We ran PBEsol ΔSCF on r2SCAN+rVV10 geometries on a C atom (bonded to H and 2 C, and to Ru of the surface; C-C 1.44 Å, C-surface Ru 2.17 Å; one of 2 alike) of intact adsorbed PhSH on bare Ru(0001) (coverage 0.99 per nm²) (remark: not checked against measurements; at best metastable, as a reacted form is lower) and found that its core-level C 1s binding-energy shift (relative to C bonded to H and 2 C in gaseous PhSH, 1.39 and 1.39 Å from its heavy neighbours, after adding the adsorbate-free surface's work function) is -0.88 eV.
When a C atom (bonded to 3 F and C; C-F 1.33 to 1.39 Å, C-C 1.51 Å) of intact adsorbed hexafluoroacetylacetone (enol) on bare non-crystalline InGaZnO4 (adsorbate coverage of 0.86 per nm²) is calculated with r2SCAN ΔSCF on r2SCAN+rVV10 geometries (remark: not checked against measurements; one small patch, and a learned potential made the glass; at best metastable, as a reacted form is lower; a bond of the surface opens), the core-level C 1s binding-energy shift (relative to C bonded to 3 F and C in gaseous Hhfac, 1.32, 1.34, 1.35 and 1.54 Å from its heavy neighbours) is -0.57 eV, the initial-state part of the C 1s shift (relative to C bonded to 3 F and C in gaseous Hhfac, 1.32, 1.34, 1.35 and 1.54 Å from its heavy neighbours) is 0.49 eV and the final-state (screening) part of the C 1s shift (relative to C bonded to 3 F and C in gaseous Hhfac, 1.32, 1.34, 1.35 and 1.54 Å from its heavy neighbours) is -1.06 eV.
We ran HSE06 ΔSCF on a C atom (bonded to 1 O at 1.40 Å and 3 C at 1.63 to 1.67 Å; bonded to the added O; 0.9 Å into the 4H-SiC from the interface at the Si face (0001) of 4H-SiC) at a C dangling bond (backed by three C, a C on a Si site of the top layer) with added OH (charge 0; 0.2 Å into the amorphous SiO2 from the interface at the Si face (0001) of 4H-SiC) in a stack of SiO2 on 4H-SiC(0001) and (000-1) (model 4) (remark: atoms' shifts narrowly missed their lab check; one small model of the interface) and found that its core-level C 1s binding-energy shift (relative to the mean line inside the 4H-SiC without the defect) is 4.27 eV.
We ran PBEsol ΔSCF on r2SCAN+rVV10 geometries on a C atom (in C5MoO5; bonded to O and Mo, and to Pt of the surface; one of 3 alike) of the adsorbed product of the step Mo(CO)6 → Mo(CO)5* + CO* on clean (111) surface of platinum (adsorbate coverage of 0.94 per nm²) (remark: not checked against measurements; the program warned about the relaxation's electronic state; the product may have lower forms) and found that its core-level C 1s binding-energy shift (relative to C bonded to O and Mo in gaseous hexacarbonylmolybdenum, after adding the adsorbate-free surface's work function) is -2.04 eV.
When a C atom (bonded to 3 H and C, and to W of the surface; one of 2 alike) of intact adsorbed acetylacetone (enol) on bare W(110) (coverage 0.88 per nm²) is calculated with RPBE ΔSCF on r2SCAN+rVV10 geometries (remark: not checked against measurements), the core-level C 1s binding-energy shift (relative to C bonded to 3 H and C in gaseous Hacac, 1.50 Å from its heavy neighbour, after adding the adsorbate-free surface's work function) is -1.14 eV.
When a C atom (bonded to O and 2 C, and to Rh of the surface; C-O 1.40 Å, C-C 1.44 to 1.50 Å, C-surface Rh 2.12 Å) of intact adsorbed acetylacetone (enol) on clean (111) surface of rhodium (adsorbate coverage of 1.01 per nm²) is calculated with RPBE ΔSCF on r2SCAN+rVV10 geometries (remark: not checked against measurements), the core-level C 1s binding-energy shift (relative to C bonded to O and 2 C in gaseous Hacac, 1.31, 1.38 and 1.49 Å from its heavy neighbours, after adding the adsorbate-free surface's work function) is -1.99 eV.
We ran r2SCAN ΔSCF on r2SCAN+rVV10 geometries on a C atom (in a molecule with no bond to the surface; bonded to 3 H and O; one of 3 alike) of intact adsorbed Si(nPr)(OMe)3 on amorphous SiO2 with 4.1 Si-CH3 per nm² (coverage 0.69 per nm²) (remark: not checked against measurements; one small patch, and a learned potential made the glass) and found that its core-level C 1s binding-energy shift (relative to C bonded to 3 H and O in gaseous Si(nPr)(OMe)3) is -0.68 eV, its initial-state part of the C 1s shift (relative to C bonded to 3 H and O in gaseous Si(nPr)(OMe)3) is -0.07 eV and its final-state (screening) part of the C 1s shift (relative to C bonded to 3 H and O in gaseous Si(nPr)(OMe)3) is -0.61 eV.
We ran HSE06 ΔSCF on r2SCAN+rVV10 geometries on a C atom (bonded to 3 H and C; one of 2 alike) of intact adsorbed acetylacetone (enol) on hydroxylated m-HfO2(-111) with terminal and bridging OH coverages of 2.3 and 2.3 nm⁻² (adsorbate coverage of 0.76 per nm²) (remark: not checked against measurements; at best metastable, as a reacted form is lower; a bond of the surface opens) and found that its core-level C 1s binding-energy shift (relative to C bonded to 3 H and C in gaseous Hacac, 1.49 Å from its heavy neighbour) is -1.57 eV.
When a C atom (bonded to 3 H and C; one of 8 alike) of intact adsorbed Hf(OiPr)4 on β-Si3N4(0001) with 6.0 NH2 and 6.0 NH per nm² (coverage 0.67 per nm²) is calculated with PBEsol ΔSCF on r2SCAN+rVV10 geometries (remark: not checked against measurements), the core-level C 1s binding-energy shift (relative to C bonded to 3 H and C in gaseous Hf(OiPr)4) is -0.97 eV.
When a C atom (in a molecule with no bond to the surface; bonded to 3 H and C) of intact adsorbed acetic acid on hydroxylated alpha-phase Al2O3 (0001) with 15.3 × 10¹⁴ bridging OH groups per cm² (adsorbate coverage of 0.73 per nm²) is calculated with HSE06 ΔSCF on r2SCAN+rVV10 geometries (remark: not checked against measurements), the core-level C 1s binding-energy shift (relative to C bonded to 3 H and C in gaseous AcOH) is -1.16 eV.
When a C atom (in C2H5; bonded to 2 H and C, and to Si of the surface; one of 2 alike) of reacted GaEt3 (split into C2H5Ga (on Ni) and 2 × C2H5 (on Si)) on pristine (010) facet of Pnma NiSi (smallest lattice constant b) (adsorbate coverage of 0.89 per nm²) is calculated with PBEsol ΔSCF on r2SCAN+rVV10 geometries (remark: not checked against measurements; the thin slab distorts; the surface is metastable, as it has a lower form; other products may be lower), the core-level C 1s binding-energy shift (relative to C bonded to 2 H, C and Ga in gaseous GaEt3, after adding the adsorbate-free surface's work function) is -1.05 eV.
We ran r2SCAN ΔSCF on r2SCAN+rVV10 geometries on a C atom (in C2H5; bonded to 2 H and C, and to Si of the surface) of reacted GaEt3 (split into C4H10Ga (on Co and Si) and C2H5 (on Si)) on bare CoSi2(111) slab whose topmost trilayer is Si–Co–Si (adsorbate coverage of 0.91 per nm²) (remark: not checked against measurements; other products may be lower) and found that its core-level C 1s binding-energy shift (relative to C bonded to 2 H, C and Ga in gaseous GaEt3, after adding the adsorbate-free surface's work function) is -0.92 eV, its initial-state part of the C 1s shift (relative to C bonded to 2 H, C and Ga in gaseous GaEt3, after adding the adsorbate-free surface's work function) is 1.33 eV and its final-state (screening) part of the C 1s shift (relative to C bonded to 2 H, C and Ga in gaseous GaEt3, after adding the adsorbate-free surface's work function) is -2.25 eV.
When a C atom (bonded to O and Mo, and to 3 Co of the surface; one of 2 alike) of intact adsorbed Mo(CO)6 on clean (0001) surface of cobalt (adsorbate coverage of 1.19 per nm²) is calculated with r2SCAN ΔSCF on r2SCAN+rVV10 geometries (remark: not checked against measurements; at best metastable, as a reacted form is lower), the core-level C 1s binding-energy shift (relative to C bonded to O and Mo in gaseous hexacarbonylmolybdenum, after adding the adsorbate-free surface's work function) is -3.26 eV, the initial-state part of the C 1s shift (relative to C bonded to O and Mo in gaseous hexacarbonylmolybdenum, after adding the adsorbate-free surface's work function) is 0.01 eV and the final-state (screening) part of the C 1s shift (relative to C bonded to O and Mo in gaseous hexacarbonylmolybdenum, after adding the adsorbate-free surface's work function) is -3.27 eV.
When a C atom (in C2H5; bonded to 2 H and C, and to Ir of the surface; one of 2 alike) of the adsorbed product of the step ZnEt* → Zn* + Et* (earlier: ZnEt2 dissociates at its bond to Et) on clean (111) surface of iridium (adsorbate coverage of 0.98 per nm²) is calculated with r2SCAN ΔSCF on r2SCAN+rVV10 geometries (remark: not checked against measurements; the product may have lower forms), the core-level C 1s binding-energy shift (relative to C bonded to 3 H and C in gaseous ZnEt2, after adding the adsorbate-free surface's work function) is -1.86 eV, the initial-state part of the C 1s shift (relative to C bonded to 3 H and C in gaseous ZnEt2, after adding the adsorbate-free surface's work function) is 1.51 eV and the final-state (screening) part of the C 1s shift (relative to C bonded to 3 H and C in gaseous ZnEt2, after adding the adsorbate-free surface's work function) is -3.37 eV.
When a C atom (bonded to 2 H, O and C) of intact adsorbed SiMe3(OEt) on clean (110) surface of molybdenum (adsorbate coverage of 0.89 per nm²) is calculated with r2SCAN ΔSCF on r2SCAN+rVV10 geometries (remark: not checked against measurements), the core-level C 1s binding-energy shift (relative to C bonded to 2 H, O and C in gaseous SiMe3(OEt), after adding the adsorbate-free surface's work function) is -0.77 eV, the initial-state part of the C 1s shift (relative to C bonded to 2 H, O and C in gaseous SiMe3(OEt), after adding the adsorbate-free surface's work function) is 1.80 eV and the final-state (screening) part of the C 1s shift (relative to C bonded to 2 H, O and C in gaseous SiMe3(OEt), after adding the adsorbate-free surface's work function) is -2.57 eV.
We ran PBEsol ΔSCF on r2SCAN+rVV10 geometries on a C atom (in C4H9S; bonded to 2 H, C and S) of reacted BuSH (split into C4H9S (on Ru) and H (on Ru)) on pristine RuAl(110) (adsorbate coverage of 1.00 per nm²) (remark: not checked against measurements; other products may be lower) and found that its core-level C 1s binding-energy shift (relative to C bonded to 2 H, C and S in gaseous BuSH, after adding the adsorbate-free surface's work function) is -2.01 eV.
When a C atom (in a molecule with no bond to the surface; bonded to H and 2 C; one of 5 alike) of intact adsorbed aniline on OH/H-terminated Si(100)-(2×1) (one of each per dimer, all OH on the same side of the dimer row) (adsorbate coverage of 0.85 per nm²) is calculated with PBEsol ΔSCF on r2SCAN+rVV10 geometries (remark: not checked against measurements), the core-level C 1s binding-energy shift (relative to C bonded to H and 2 C in gaseous aniline, 1.39 and 1.40 Å from its heavy neighbours) is -0.70 eV.
When a C atom (bonded to 3 H and C; one of 2 alike) of intact adsorbed acetylacetone (enol) on pristine GaAs(110) (adsorbate coverage of 0.74 per nm²) is calculated with PBEsol ΔSCF on r2SCAN+rVV10 geometries (remark: not checked against measurements), the core-level C 1s binding-energy shift (relative to C bonded to 3 H and C in gaseous Hacac, 1.49 Å from its heavy neighbour) is -0.85 eV.
We ran PBEsol ΔSCF on r2SCAN+rVV10 geometries on a C atom (in C8H10O2Ru; bonded to O and Ru; C-O 1.20 Å, C-Ru 1.84 Å) of the adsorbed product of the step Ru(dmbd)(CO)3 → Ru(dmbd)(CO)2* + CO* (dmbd = 2,3-dimethylbutadiene) on pristine TiN(100) (adsorbate coverage of 0.86 per nm²) (remark: not checked against measurements; the product may have lower forms) and found that its core-level C 1s binding-energy shift (relative to C bonded to O and Ru in gaseous Ru(dmbd)(CO)3, after adding the adsorbate-free surface's work function) is -4.32 eV.
When a C atom (bonded to 3 H and O) of intact adsorbed MeOH on pristine MgO(100) (adsorbate coverage of 0.71 per nm²) is calculated with r2SCAN ΔSCF on r2SCAN+rVV10 geometries (remark: not checked against measurements), the core-level C 1s binding-energy shift (relative to C bonded to 3 H and O in gaseous MeOH) is -1.13 eV, the initial-state part of the C 1s shift (relative to C bonded to 3 H and O in gaseous MeOH) is 0.06 eV and the final-state (screening) part of the C 1s shift (relative to C bonded to 3 H and O in gaseous MeOH) is -1.19 eV.
When a C atom (in C9H24HfN3; bonded to 3 H and N; C-N 1.46 Å; one of 2 alike) of the adsorbed product of the step O-H* + Hf(NEtMe)4 → O-Hf(NEtMe)3* + HNEtMe on hydroxylated (111)-oriented slab of bixbyite In2O3 with 3.4 bridged OH groups per nm² (adsorbate coverage of 0.56 per nm²) is calculated with r2SCAN ΔSCF on r2SCAN+rVV10 geometries (remark: not checked against measurements; the product may have lower forms), the core-level C 1s binding-energy shift (relative to C bonded to 3 H and N in gaseous Hf(NEtMe)4) is -0.99 eV, the initial-state part of the C 1s shift (relative to C bonded to 3 H and N in gaseous Hf(NEtMe)4) is -0.18 eV and the final-state (screening) part of the C 1s shift (relative to C bonded to 3 H and N in gaseous Hf(NEtMe)4) is -0.81 eV.
We ran RPBE ΔSCF on r2SCAN+rVV10 geometries on a C atom (bonded to F and 2 C, and to Cu of the surface; one of 2 alike) of intact adsorbed hexafluorobutadiene on clean (111) surface of copper (adsorbate coverage of 1.14 per nm²) (remark: not checked against measurements) and found that its core-level C 1s binding-energy shift (relative to C bonded to 2 C and F in gaseous C4F6, after adding the adsorbate-free surface's work function) is -3.08 eV.
We ran HSE06 ΔSCF on r2SCAN+rVV10 geometries on a C atom (in C5HF6O2, which has no bond to the surface; bonded to H and 2 C) of reacted hexafluoroacetylacetone (enol) (split into C5HF6O2 (with no bond to the surface) and H (on N)) on amorphous Si2N2O with 1.7 NH2, 3.4 OH and 3.4 NH per nm² (adsorbate coverage of 0.85 per nm²) (remark: not checked against measurements; one small patch, and a learned potential made the glass; the surface is metastable, as it has a lower form; other products may be lower) and found that its core-level C 1s binding-energy shift (relative to C bonded to H and 2 C in gaseous Hhfac) is -2.85 eV.
When a C atom (bonded to H and 2 C, and to Ti of the surface) of intact adsorbed pyridine on bare TiSi2 (001) substrate (C54 phase) (adsorbate coverage of 0.64 per nm²) is calculated with RPBE ΔSCF on r2SCAN+rVV10 geometries (remark: not checked against measurements; the thin slab distorts; the surface is metastable, as it has a lower form), the core-level C 1s binding-energy shift (relative to C bonded to H and 2 C in gaseous pyridine, 1.39 and 1.39 Å from its heavy neighbours, after adding the adsorbate-free surface's work function) is -3.00 eV.
When a C atom (bonded to 3 H and N; one of 2 alike) of intact adsorbed SiMe3(NMe2) on bare cubic TaN(100), distorted (coverage 0.65 per nm²) is calculated with PBEsol ΔSCF on r2SCAN+rVV10 geometries (remark: not checked against measurements; the thin slab distorts; the surface is metastable, as it has a lower form; the slab is probably too thin, so it may be 0.4 eV off; at best metastable, as a reacted form is lower; the hole is probably overscreened in this small cell), the core-level C 1s binding-energy shift (relative to C bonded to 3 H and N in gaseous SiMe3(NMe2), after adding the adsorbate-free surface's work function) is -0.93 eV.
When a C atom (bonded to H, 2 C and Hf; one of 5 alike) of intact adsorbed HfCp(NMe2)3 on pristine NiAl(110) (adsorbate coverage of 1.08 per nm²) is calculated with PBEsol ΔSCF on r2SCAN+rVV10 geometries (remark: not checked against measurements; the hole is probably overscreened in this small cell; a charge-transfer final state, so the main line may lie higher), the core-level C 1s binding-energy shift (relative to C bonded to H, 2 C and Hf in gaseous HfCp(NMe2)3, after adding the adsorbate-free surface's work function) is 0.25 eV.
When a C atom (in C5HF6O2; bonded to H and 2 C) of reacted hexafluoroacetylacetone (enol) (split into C5HF6O2 (on Zr) and H (on O)) on hydroxylated m-ZrO2(-111) at a bridging OH coverage of 4.5 nm⁻² (adsorbate coverage of 0.75 per nm²) is calculated with HSE06 ΔSCF on r2SCAN+rVV10 geometries (remark: not checked against measurements; other products may be lower), the core-level C 1s binding-energy shift (relative to C bonded to H and 2 C in gaseous Hhfac) is -1.70 eV.
When the complex formed by a native carbon interstitial and silicon-site boron (C_i–B_Si) in 4H-SiC [P6_3mc] (4H polytype, charge -1, on the Si site with 4 C at 1.88 to 1.89 Å, atom: C with 1 B at 1.57 Å and 3 Si at 1.83 to 1.93 Å, 1.6 Å from the defect) is calculated with r2SCAN ΔSCF (remark: such values missed their lab check), the core-level C 1s binding-energy shift (relative to the same site in the perfect crystal) is -0.75 eV, the core-level C 1s binding-energy shift (relative to the mean over C's sites in the perfect crystal) is -0.72 eV, the initial-state part of the C 1s shift (relative to the same site in the perfect crystal) is -0.77 eV and the final-state (screening) part of the C 1s shift (relative to the same site in the perfect crystal) is 0.02 eV.